Simulation summary

HSE06+D3 run on monoclinic C5H4N2O2 [P2_1/m, #11], -3% strain along [010], no Poisson relaxation (remark: doubtful) finished: electron effective mass m* = 2.71 mₑ
r2SCAN meta-GGA run on orthorhombic InGa3Al2N6 (indium gallium aluminum nitride) [C222, #21], -3% (001) biaxial strain, out-of-plane dimension fixed finished: strain energy Es = 29.47 meV atom⁻¹, average in-plane stress (tensile positive) = -14.36 GPa
PET-MAD-S 1.6 (machine-learned potential) run on rhombohedral TaWZr2C4 (tantalum tungsten zirconium carbide) [R-3m, #166] (remark: without LO-TO splitting) finished: highest-frequency Γ mode without LO–TO splitting = 654 cm⁻¹
HSEsol run on cubic NiO (nickel oxide) [Fm-3m, #225], AFM stacking of FM (111) layers finished: magnetic moment per atom = 0.00 μB/atom